1. CoRu8 (space group I4/mmm): LDA density of states within about 0.2 eV of the Fermi energy 1.108 states/eV per atom
2. tetragonal Nb7Cu (space group I4/mmm, tetragonal), +3.6% shear strain between [001] and [100]: GGA-PBEsol density of states within about 0.2 eV of the Fermi energy 1.030 states/eV per atom, total energy per atom referenced to zero strain 3.455 meV/atom, shear stress component 1.694 GPa
3. trigonal LiInPb2O6 (space group P-31m, trigonal): GGA-PBEsol density of states within about 0.2 eV of the Fermi energy 0.621 states/eV per atom
4. Mo3Ru3AgAl (space group Pmm2): WC density of states within about 0.2 eV of the Fermi energy 0.973 states/eV per atom
5. cubic CoNiAs (space group F-43m, cubic): TPSS density of states within about 0.2 eV of the Fermi energy 0.774 states/eV per atom, ⟨v_F⟩ 3.080 10⁵ m/s
6. GeTe (space group Pmma): r2SCAN+D3(BJ) density of states within about 0.2 eV of the Fermi energy 0.211 states/eV per atom, ⟨v_F⟩ 4.557 10⁵ m/s
7. cubic BaMoSe3 (space group Pm-3m, cubic): PBEsol+SOC density of states within about 0.2 eV of the Fermi energy 0.744 states/eV per atom
8. trigonal Ti2W2Cu3 (space group P3m1, trigonal), on the lattice of Ta2Ti2Cu3: HISS density of states within about 0.2 eV of the Fermi energy 0.724 states/eV per atom